DFT results

When RbAs (space group P2<sub>1</sub>2<sub>1</sub>2<sub>1</sub>) is calculated with r²SCAN+rVV10, the energy separation between the two highest valence bands is 0.00 eV.
When Rb<sub>3</sub>SmDy<sub>2</sub>S<sub>6</sub> (space group C2/m) is calculated with r²SCAN+rVV10, the energy separation between the two highest valence bands is 0.00 eV.
We ran r²SCAN+rVV10 on Li3VSe2S2 (space group Cmm2) and found that its energy separation between the two highest valence bands is 0.01 eV.
We ran r²SCAN+rVV10 on C<sub>15</sub>H<sub>12</sub>Cl<sub>2</sub>N<sub>2</sub>O<sub>3</sub> (space group Cc) and found that its energy separation between the two highest valence bands is 0.00 eV.
When C<sub>21</sub>H<sub>16</sub>NOP (space group P-1) is calculated with r²SCAN+rVV10, the energy separation between the two highest valence bands is 0.06 eV.
When CsK<sub>2</sub>LiCl<sub>4</sub> (space group Cmcm) is calculated with r²SCAN+rVV10, the energy separation between the two highest valence bands is 0.00 eV.
When Zr<sub>3</sub>Ni<sub>4</sub>As<sub>4</sub> (space group I-42m) is calculated with r²SCAN, the energy separation between the two highest valence bands is 0.00 eV.
We ran r²SCAN+rVV10 on C<sub>13</sub>H<sub>15</sub>Cl<sub>4</sub>NO<sub>4</sub> (space group P2<sub>1</sub>) and found that its energy separation between the two highest valence bands is 0.00 eV.
We ran r²SCAN+rVV10 on FeC<sub>6</sub>N<sub>6</sub>H<sub>4</sub> (space group P2<sub>1</sub>/c) and found that its energy separation between the two highest valence bands is 0.00 eV.
When Sr<sub>2</sub>SeS (space group R3m) is calculated with r²SCAN+rVV10, the energy separation between the two highest valence bands is 0.00 eV.
When CsNaCuAs (space group P21/m) is calculated with r²SCAN+rVV10, the energy separation between the two highest valence bands is 0.03 eV.
When Al<sub>2</sub>Te<sub>2</sub>O<sub>7</sub> (space group C2/c) is calculated with r²SCAN, the energy separation between the two highest valence bands is 0.27 eV.